Calculated properties

C2H2F3KO4S (space group P21/c) was studied in r2SCAN+rVV10, where its distance to the convex hull equals 221 meV/atom, its cohesive energy equals 4.38 eV/atom and its ρ equals 2.11 g/cm^3.

Within r²SCAN, manganese ditelluride (MnTe2) (space group Pnnm) is found to have a Drude plasma energy ħΩ_p of 1.33 eV, a Fermi velocity vF (rms) of 3.58 ×10⁵ m/s, an interconnect figure of merit ρλ of 112 ×10⁻¹⁶ Ω m², a ħω_p,min of 0.90 eV, a ħω_p (max) of 1.52 eV and a product of bulk resistivity and mean free path (ρ0λ) along the optimal axis of 90.2 ×10⁻¹⁶ Ω m².

TaRuIrPt (space group Pmmm) was studied in r²SCAN, where its small-sphere absorption in water over the 400–700 nm range equals 6.1 μm²/μm³ and its small-sphere absorption in water over the 700–1350 nm range equals 3.4 μm²/μm³.

KHC2O4 (space group P21/c) was studied in r2SCAN+rVV10 shifted to the HSE06 gap, where its n (λ = 589 nm, E at 36° to c) equals 1.43, its refractive index n at 45° from [100] (λ = 589 nm) equals 1.59 and its refractive index at 589 nm for light polarized along b equals 1.72.

Within r2SCAN+rVV10, ZrGeSeS3 (space group Cmc21) is found to have an EFG Vzz (Zr) of -2.86 ×10²¹ V/m², a (Vxx − Vyy)/Vzz at the Zr site of 0.38, a Zr quadrupolar coupling constant CQ (absolute value) of 12.2 MHz, a max. NQR freq. (Zr) of 3.55 MHz, an EFG Vzz (Ge) of -13.8 ×10²¹ V/m² and a (Vxx − Vyy)/Vzz at the Ge site of 0.05.

Within HSE, FrNaHgF6 (space group P312) is found to have a computed band gap of 2.56 eV.

Hf2ON2 (space group C2/c) was studied in r²SCAN, where its E_f equals -2.40 eV/atom.

LiAu2Zn2 (space group C2/m) was studied in r²SCAN, where its density of states at the Fermi level equals 0.25 per eV per atom.